Simulation summary

At the HSE06 on r²SCAN+rVV10 geometries level, zinc blende AlN doped with 4.17% Y on the cation sites (stress-free, one quasi-random Al46Y2N48 cell) (remark: not checked against measurements) shows a valence-band maximum relative to that of the wurtzite phase, aligned at the anions of -0.01 eV and a CBO with respect to the wurtzite phase (anion-aligned, positive if higher than in wurtzite) of -1.04 eV.

At the HSE06 on r²SCAN+rVV10 geometries level, zinc blende Al0.75Sc0.25N with Si on 6.25% of the cation sites and compensating vacancies on 2.08% of the cation sites (stress-free, one quasi-random Al32Sc12Si3N48 cell) (remark: not checked against measurements) shows a valence-band maximum relative to that of the wurtzite phase, aligned at the anions of 0.12 eV and a CBO with respect to the wurtzite phase (anion-aligned, positive if higher than in wurtzite) of -0.86 eV.

At the HSE06 on r²SCAN+rVV10 geometries level, halite-type ZnO with magnesium replacing 50% of the host cations (stress-free, one quasi-random Zn24Mg24O48 cell) (remark: not checked against measurements) shows a valence-band maximum relative to that of the wurtzite phase, aligned at the anions of 0.60 eV and a CBO with respect to the wurtzite phase (anion-aligned, positive if higher than in wurtzite) of 0.80 eV.

According to HSE06 on r²SCAN+rVV10 geometries, layered hexagonal AlN doped with 16.7 cat% Nd, held flat (stress-free, one quasi-random Al40Nd8N48 cell) (remark: not checked against measurements; 4f levels left out) has a valence-band maximum relative to that of the wurtzite phase, aligned at the anions of 0.81 eV and a CBO with respect to the wurtzite phase (anion-aligned, positive if higher than in wurtzite) of -0.26 eV.

According to HSE06 on r²SCAN+rVV10 geometries, hexagonal AlN (layered, basal planes fixed flat) with site occupancies of 2.08% Mg (cation) and 2.08% O (anion) (stress-free, one quasi-random Al47MgN47O cell) (remark: not checked against measurements) has a valence-band maximum relative to that of the wurtzite phase, aligned at the anions of 1.11 eV and a CBO with respect to the wurtzite phase (anion-aligned, positive if higher than in wurtzite) of 0.35 eV.

At the HSE06 on r²SCAN+rVV10 geometries level, layered hexagonal Al0.83Sc0.17N doped with 33.3 cat% Ga, held flat (stress-free, one quasi-random Al24Ga16Sc8N48 cell) (remark: not checked against measurements) shows a valence-band maximum relative to that of the wurtzite phase, aligned at the anions of 1.11 eV and a CBO with respect to the wurtzite phase (anion-aligned, positive if higher than in wurtzite) of 0.10 eV.

According to HSE06 on r²SCAN+rVV10 geometries, halite-type GaN with scandium replacing 25% of the host cations (stress-free, one quasi-random Ga36Sc12N48 cell) (remark: not checked against measurements) has a valence-band maximum relative to that of the wurtzite phase, aligned at the anions of 0.63 eV and a CBO with respect to the wurtzite phase (anion-aligned, positive if higher than in wurtzite) of -0.15 eV.

At the HSE06 on r²SCAN+rVV10 geometries level, rs-AlN with 33.3 cation% Zn and 16.7 cation% V (stress-free, one quasi-random Al24Zn16V8N48 cell) (remark: not checked against measurements) shows a valence-band maximum relative to that of the wurtzite phase, aligned at the anions of -0.28 eV and a CBO with respect to the wurtzite phase (anion-aligned, positive if higher than in wurtzite) of 0.09 eV.